Calculated properties

Q: What does r2SCAN give for the (11-20) surface of AuAlTe2 (space group P3m1) (8.8 Å film)?
A: The valence band maximum below the vacuum level is 5.41 eV.

Task: estimate the PBEsol0 result for SrPbZrTiO6 (space group Pm).
Answer: computed energy band gap 4.93 eV

Q: What does PBE+D3(BJ) give for a two-dimensional crystal of Bi2InSb3Te9 (space group Cm) (1L)?
A: The computed energy band gap is 0.58 eV.

Task: estimate the PBE result for the (010) surface of RbAlO2 (space group Pna21) (11.9 Å film).
Answer: valence band maximum below the vacuum level 4.51 eV

Task: estimate the PBE result for ScBS3 (space group I-4m2) (remark: doubtful).
Answer: density of electronic states g(E) within roughly 0.2 eV on either side of the Fermi level 0.237 states/eV per atom

Task: estimate the PBE result for a Ta-for-Hf substitution (TaHf) (site 2 of 2) in Hf3ZrO8 (space group Pmm2) (1 out of 6).
Answer: a-axis length 3.595 Å, lattice constant b 7.205 Å, lattice parameter c 5.229 Å, mean distance between the dopant and its 4 nearest neighbours 2.008 Å and change in cell volume per atom -0.145 %

Q: What does rSCAN give for a P-for-S substitution (PS) (next to 3 Ti) in TiSnS4 (space group P-3m1) (1 out of 16)?
A: The computed gap between the highest occupied and lowest unoccupied levels is 0.000 eV.

Q: What does rVV10 give for a two-dimensional crystal of AlIn3Se4 (space group P1) (2-layer-thick film)?
A: The cleavage energy is 0.45 J/m^2.